Q: What does RPBE//rev-vdW-DF2 give for CCHCHC adsorbed on Al-terminated γ-TiAl(110) (remark: the same calculation in rev-vdW-DF2 missed its lab check)?
A: The reaction energy of formation from gaseous CH₄ and gaseous H₂ is 5.36 eV.